First-principles data

PBE0-D3(BJ)//ωB97X-D3(BJ) predicts that gaseous Zr(SiMe3)(OMe)3 (name: trimethoxo(trimethylsilyl)zirconium) (remark: not checked against measurements; the ion is at best metastable) has a vertical detachment energy of the anion of 0.84 eV. ωB97M-V//ωB97X-D3(BJ) gives gaseous CoCp(CO)(SMe2) (name: carbonyl(cyclopentadienyl)(dimethyl sulfide)cobalt) (remark: not checked against measurements; spin-contaminated) a vertical detachment energy of the anion (weakly bound fragments) of 1.51 eV. ωB97M-V//ωB97X-D3(BJ) predicts that gaseous CuCl(NMe3) (name: chloro(trimethylamine)copper) (remark: not checked against measurements; the ion is at best metastable) has a vertical detachment energy of the anion (weakly bound fragments) of 1.55 eV. CCSD(T)//ωB97X-D3(BJ) predicts that gaseous TiF4(CO) (name: carbonyltetrafluorotitanium) (remark: not checked against measurements; a large triples correction) has a vertical detachment energy of the anion (weakly bound fragments) of 2.75 eV.